crystal, space group, method, result
FLiN8Si4Sr4, P4nc, r2SCAN, rms displacement along one axis at 0 K (Li) 0.080 Å; rms displacement along one axis at 0 K (Sr) 0.039 Å; rms displacement along one axis at 0 K (Si) 0.038 Å; rms displacement along one axis at 0 K (N) 0.055 Å; rms displacement along one axis at 0 K (F) 0.063 Å
Al4As4SeZn, R3m, r2SCAN, rms displacement along one axis at 0 K (Zn) 0.049 Å; rms displacement along one axis at 0 K (Al) 0.051 Å; rms displacement along one axis at 0 K (As) 0.041 Å; rms displacement along one axis at 0 K (Se) 0.042 Å